DFT results

Formula; Symmetry; Case; Method; Remark; Result
sapphire (Al2O3); -; N substitutional on O neighboring a C substitutional on Al, ground-state configuration in each charge state; HSE06; not checked against measurements; "Fermi level above E_V at which the stable charge state changes between 0 and -2, for a hydrostatic volume change of -1.5% 5.545 eV; Fermi level above E_V at which the stable charge state changes between 0 and -2, for a hydrostatic volume change of +1.5% 5.305 eV; Fermi level above E_V at which the stable charge state changes between 0 and -2, with -2% biaxial strain in the (001) plane 5.719 eV; Fermi level above E_V at which the stable charge state changes between 0 and -2, with +2% biaxial strain in the (001) plane 4.894 eV; CTL (0/-2) from the valence band edge at -1% strain, [100] uniaxial loading, most favourable orientation 5.452 eV; CTL (0/-2) from the valence band edge at +1% strain, [100] uniaxial loading, most favourable orientation 5.321 eV"
monoclinic HfO2; P21/c; N on O's site next to interstitial Cu, in its lowest form at each charge; HSE06; "the supercell may bias an open shell's anisotropy; its two charges lie on unlike sites or axes; not checked against measurements"; "Fermi level above E_V at which the stable charge state changes between +1 and 0, for a hydrostatic volume change of -1.5% 2.253 eV; Fermi level above E_V at which the stable charge state changes between +1 and 0, for a hydrostatic volume change of +1.5% 2.251 eV; Fermi level above E_V at which the stable charge state changes between +1 and 0, with -2% biaxial strain in the (001) plane 2.196 eV; Fermi level above E_V at which the stable charge state changes between +1 and 0, with +2% biaxial strain in the (001) plane 2.302 eV; ε(+1/0) − E_VBM under [100] uniaxial stress at -1% strain 2.224 eV; ε(+1/0) − E_VBM under [100] uniaxial stress at +1% strain 2.266 eV"